[LDA] Ru3Ir2Co (P-3m1): magnetic moment = 0.19 μB/atom
[PBEsol] Zr3Ba4O10 (I4/mmm), P atom occupying an O lattice site (site 3 of 4), 1 of 20 replaced (remark: doubtful): theoretical widest gap near the Fermi level = 1.696 eV
[r2SCAN] beta-ZrSi(1 0 0) surface, 5.6 Å thick layer: theoretical band gap = 0.00 eV [experiment: bulk ZrSi (phase not stated): band gap = 0 eV (metallic, no gap)]
[r2SCAN] PtTa (Pmma), neutral Pt vacancy defect (site 1 of 2), periodic cell with 24 atoms: density of states within about 0.4 eV of the Fermi level = 0.548 states/eV per atom
[r2SCAN] Bi2AuRb2Cs3(10-10) surface (R-3m), 5.5 Å thick layer: surface energy = 0.24 J/m2
[r2SCAN] Cd2Zn2S3Te (Pm), Ga substituting for Zn (next to 3 S and 1 Te), 1 in 8: lattice constant a = 6.716 Å, lattice constant b = 4.162 Å, lattice constant c = 7.104 Å, mean distance from the doped site to its 4 nearest neighbours = 2.561 Å, change in volume per atom = 1.106 %
[LDA] InSr2NaBr6 (R3), neutral Sr vacancy defect (site 2 of 2), periodic cell with 30 atoms: theoretical widest gap near the Fermi level = 1.448 eV, theoretical gap between filled and empty levels = 1.060 eV
[PBEsol] NbTi4Zr2N7 (R-3m): density of states within about 0.4 eV of the Fermi level = 0.392 states/eV per atom, shear modulus (Hill average) = 180.3 GPa, Young's modulus (Hill average) = 448.2 GPa, elastic constant C11 = 513.4 GPa, elastic constant C12 = 151.3 GPa, elastic constant C13 = 200.7 GPa